DFT results

| Crystal | Symmetry | Functional | Cell volume per atom [A^3/atom] |
|---|---|---|---|
| Zn5O4S | Pnma | r2SCAN | 11 |
| rhombohedral Ti4SiN3 | R-3m | r2SCAN | 11 |
| trigonal Al2Ga4O9 | P-3c1 | HSE06 | 9 |
| orthorhombic Si3As2Se8 | Pccm | rev-vdW-DF2 | 27 |